First-principles data

1. Gd-substituted Pbca HfO2 (antipolar orthorhombic), Gd/(all cations) = 6.25%, compensating O vacancy site fraction = 1.56%, +2% biaxial strain relative to the polar phase's (001) plane, lowest-energy orientation for this phase, one Hf30Gd2O63 SQS cell: r2SCAN+rVV10 mean Bader net atomic charge on gadolinium 2.21 e, mean Bader net atomic charge on hafnium 2.73 e, mean Bader net atomic charge on oxygen -1.37 e